Computed values

At the PBEsol+D3(BJ) level, S₆Sn₅ (space group C2/m) (remark: doubtful: it includes the strain energy of another functional's geometry) shows an energy of formation of -0.51 eV/atom.
According to GGA-PBEsol, a neutral Ga vacancy (site 3 of 4) in InGa2P3 (space group P3m1) (36-atom cell) (remark: doubtful: the moment doesn't fit the electron count, so bands are partly filled on this k-mesh) has a net spin moment of the cell of 0.817 μB and a largest spin moment on one atom of 0.067 μB.
At the HISS level, a GeNi₄Zn₃(100) slab (space group I4/mmm) (5.7 Å thick layer) shows a density of states within about 0.2 eV of the Fermi level of 0.309 states/eV per atom.
According to r²SCAN, Ti2ZnSb3 (space group P-4m2) has a lattice constant a of 3.827 Å and a lattice constant c of 8.274 Å.
According to r²SCAN, a tin-for-arsenic substitution (Sn_As) in ordered YAs₀.₂₅Sb₀.₇₅ (space group Cmmm) (1/4 substitution) has a substitution energy of 2.24 eV.
At the HSE level, a neutral tin antisite on the copper site (Sn_Cu) in AuCuIn₂Sn₄ (space group P3m1) (32-atom host supercell, chemical potentials taken from the elemental phases) (remark: doubtful: it includes the strain energy of another functional's geometry) shows a defect formation energy of 0.45 eV.
At the HSE06+D3 level, BrIN₂Zr₂ (space group Pmm2) shows a lattice constant a of 3.660 Å, a lattice constant b of 4.091 Å, a lattice constant c of 9.339 Å, a density of 4.955 g/cm³, a mean distance to the nearest neighbour of 2.376 Å and a mean distance from Br to its 2 nearest neighbours of 2.770 Å.
At the r²SCAN+rVV10 level, a neutral copper vacancy (V_Cu) (site 3 of 5) in Cu₁₅Ni (space group P6̄m2) (48-atom supercell, Cu-rich conditions) shows a defect formation energy of 1.44 eV.
According to AM05, a rhenium-for-aluminum substitution (Re_Al) in L12 Al₃Ti (1/24 substitution) has a density of states within about 0.4 eV of the Fermi level of 0.498 states/eV per atom.
At the GGA-PBEsol level, neutral hydrogen at an interstitial site (Hᵢ) in HfO₉Sr₃V₂ (space group P3̄m1) (30-atom host supercell, chemical potentials taken from the elemental phases) shows a defect formation energy of 2.82 eV.
At the HSE level, a MoTa₃(010) slab (space group P2₁/m) (6.9 Å thick layer) shows a calculated band gap of 0.00 eV.
According to GGA-PBEsol, a neutral N interstitial in Cr8Co (space group I4/mmm) (27-atom cell) has a largest shift of a host atom of 0.378 Å.
According to r²SCAN, a (001) film of AlW (thickness: approx. 11 Å) has a density of states within about 0.2 eV of the Fermi level of 0.539 states/eV per atom.
At the r²SCAN level, C₇GeSi₆Sn₂ (space group R3m) shows a density of states within about 0.4 eV of the Fermi level of 0.088 states/eV per atom.
At the HSE level, a molybdenum-for-niobium substitution (Mo_Nb) in a sheet of AsNbSe₅ (1/4 substitution) shows a density of states within about 0.4 eV of the Fermi level of 0.254 states/eV per atom.
According to SOGGA, Ta5MoC5 (space group P1) (remark: doubtful: it includes the strain energy of another functional's geometry) has an energy of formation of -0.60 eV/atom.